Simulation summary

r²SCAN predicts that Zn2Sr3Si2 (space group C2/m, no. 12) has an avg. Bader charge (Sr) of 1.32 e, an avg. Bader charge (Zn) of -0.59 e and an avg. Bader charge (Si) of -1.40 e. r²SCAN gives MoTiMgO6 (space group P42nm, no. 102) an avg. Bader charge (Mg) of 1.77 e, an avg. Bader charge (Ti) of 2.38 e, an avg. Bader charge (Mo) of 2.92 e and an avg. Bader charge (O) of -1.18 e. r²SCAN predicts that Ag5YCl8 (space group I-4, no. 82) has an avg. Bader charge (Ag) of 0.63 e, an avg. Bader charge (Y) of 2.20 e and an avg. Bader charge (Cl) of -0.67 e. r2SCAN+U gives MgCuF4 (space group I4/mcm, no. 140) an avg. Bader charge (Cu) of 1.43 e, an avg. Bader charge (Mg) of 1.82 e and an avg. Bader charge (F) of -0.81 e. r²SCAN gives RhFeMg (space group P4/nmm, no. 129) an avg. Bader charge (Mg) of 1.41 e, an avg. Bader charge (Fe) of 0.39 e and an avg. Bader charge (Rh) of -1.80 e. r²SCAN predicts that La2Ni3IrSn4 (space group P-4m2) has an avg. Bader charge (La) of 1.55 e, an avg. Bader charge (Ni) of -0.56 e, an avg. Bader charge (Ir) of -1.30 e and an avg. Bader charge (Sn) of -0.03 e. r2SCAN+rVV10 gives Nb3BaTe3 (space group P21/m, no. 11) an avg. Bader charge (Ba) of 1.39 e, an avg. Bader charge (Nb) of 0.59 e and an avg. Bader charge (Te) of -1.05 e. r²SCAN gives lenaite (FeAgS2) an avg. Bader charge (Ag) of 0.48 e, an avg. Bader charge (Fe) of 1.20 e and an avg. Bader charge (S) of -0.84 e.